- Mn₆Fe₂NbN₉ (space group C2/m): r²SCAN magnetic moment per atom 0.00 μ_B/atom
- eta-Ti₄Ni₂N: r²SCAN magnetic moment per atom 0.00 μ_B/atom
- full-Heusler LiIrGa₂: LDA magnetic moment per atom 0.00 μ_B/atom
- Rb2MgBr2Cl2 (space group I4/mmm): r²SCAN magnetic moment per atom 0.00 μ_B/atom
- PtAg₂ (space group C2/m): r2SCAN+rVV10 magnetic moment per atom 0.00 μ_B/atom
- LiAlHf₂N₄ (space group Pc): r²SCAN magnetic moment per atom 0.00 μ_B/atom
- TiB₄O₂N₄ (space group P1̄): r²SCAN magnetic moment per atom 0.00 μ_B/atom
- Ni₆CuGe (space group Fm3̄m): r²SCAN magnetic moment per atom 0.31 μ_B/atom
- YBiSn2O7 (space group Imma): r2SCANh magnetic moment per atom 0.00 μ_B/atom
- LiWIn₂₆P₂₆ (space group F4̄3m): r²SCAN magnetic moment per atom 0.00 μ_B/atom
- Ba₃C₁₂O₂ (space group P3̄m1): r²SCAN magnetic moment per atom 0.00 μ_B/atom
- GaAl2As3 (space group Pbca): r2SCAN+rVV10 magnetic moment per atom 0.00 μ_B/atom
- AlVSiO₅ (space group Pnma): HSE06 magnetic moment per atom 0.00 μ_B/atom
- Sc₃HfZrCN₄ (space group R3m): r²SCAN magnetic moment per atom 0.00 μ_B/atom
- SrIr₂O₆ (space group P3̄1m): HSE06 (remark: the magnetic order is undecided) magnetic moment per atom 0.00 μ_B/atom
- Zr₃SiN (space group Cmcm): r²SCAN magnetic moment per atom 0.00 μ_B/atom